Computed values

Compound & Space group & System & Functional & Defect formation energy [eV] \\
\hline
Ni2Co3O8 & Imm2 & neutral O vacancy, O-rich & r2SCAN & 2.0 \\
Er₂AlTe & Cmcm & neutral vacant Al site (VAl), Al-rich growth conditions & r2SCAN & 2.5 \\
HfTi₄N₄ & C2/m & neutral vacant N site (VN), N-rich growth conditions & r2SCAN & 3.5 \\
Ba3Mg2Bi4 & C2/m & neutral Mg vacancy, Mg-rich & r²SCAN+rVV10 & 2.3 \\
alpha-Li₂O & - & neutral vacant Li site (VLi), Li-rich growth conditions & r2SCAN & 3.9 \\
ZnZr6N3 & P21/m & neutral N vacancy, N-rich & r2SCAN & 4.0 \\
ScRhSi & Pnma & neutral Rh vacancy, Rh-rich & r2SCAN & 3.4 \\
Ba₂Ti₁₁O₂₄ & P1 & neutral vacant O site (VO), O-rich growth conditions & r2SCAN & 4.7 \\
Li₄OBr₂ & I4/mmm & neutral vacant Li site (VLi), Li-rich growth conditions & r2SCAN & 3.9 \\
Ag₂HgSiTeSe₃ & Cm & neutral vacant Se site (VSe), Se-rich growth conditions & r²SCAN+rVV10 & 1.7 \\
Pb₂TeO₅ & C2/c & neutral vacant Pb site (VPb), Pb-rich growth conditions & r2SCAN & 5.0 \\
Ba₂YInSe₅ & Cmc2₁ & neutral vacant Se site (VSe), Se-rich growth conditions & r²SCAN+rVV10 & 2.1 \\
Mo₃Pt₂N & P4₁32 & neutral vacant N site (VN), N-rich growth conditions & r2SCAN & 2.6 \\
Hf₂NbC₃ & P-3m1 & neutral vacant C site (VC), C-rich growth conditions & r2SCAN & 0.8 \\
SrGa₂Te₄ & Cccm & neutral vacant Te site (VTe), Te-rich growth conditions & r²SCAN+rVV10 & 2.3 \\
LaRuSi₂ & P2₁/m & neutral vacant La site (VLa), La-rich growth conditions & r2SCAN & 4.5 \\
orthorhombic MgSnN₂ & - & neutral vacant Mg site (VMg), Mg-rich growth conditions & r2SCAN & 7.2 \\
sulvanite-type Cu₃TaSe₄ & - & neutral vacant Cu site (VCu), Cu-rich growth conditions & r2SCAN & 1.0 \\
LiSr2Fe2N3 & C2/c & neutral N vacancy, N-rich & r2SCAN & 2.9 \\
CuCd₂GaSe₄ & Pmn2₁ & neutral vacant Cu site (VCu), Cu-rich growth conditions & r2SCAN & 0.5 \\
Sb₄Te₂S & R-3m & neutral vacant S site (VS), S-rich growth conditions & r²SCAN+rVV10 & 1.9 \\
NaScS₂ & R-3m & neutral vacant S site (VS), S-rich growth conditions & r2SCAN & 4.8 \\
Sr4Nb3O10 & I4/mmm & neutral O vacancy, O-rich & r2SCAN & 6.1 \\
InGe₂SbTe₅ & P3m1 & neutral vacant Ge site (VGe), Ge-rich growth conditions & r²SCAN+rVV10 & 0.5 \\